FrAgS (Cmcm) was studied in PET-MAD-S 1.6 (machine-learned potential), where its atomic volume equals 36 Å³/atom.

Within r2SCAN, Pb2MgSnSe4 (P2/m) (+1.5% uniaxial strain along [010]) is found to have a lattice constant a of 7.282 Å, a b-axis length of 4.280 Å, a lattice parameter c of 7.331 Å, a mass density of 6.734 g/cm^3, an avg. NN distance rNN of 2.918 Å and a shortest Se–X distance (X in the first shell) of 2.825 Å.

Within r2SCAN+SOC, SrAgF4 (I4/mcm) is found to have a formation energy of -2.8 eV per atom.

Within PBEsol, VPd₂Cu (P4/mmm) is found to have a bulk modulus K of 200 GPa.